Computed values

crystal & symmetry & functional & average volume per atom [Å^3/atom] \\
\hline
Hg₄SSeTe₂ & P4̄2m & r²SCAN & 32 \\
Ba$_2$MgTe$_2$F$_2$ & P$\bar{4}$m2, no. 115 & HSE06 & 28 \\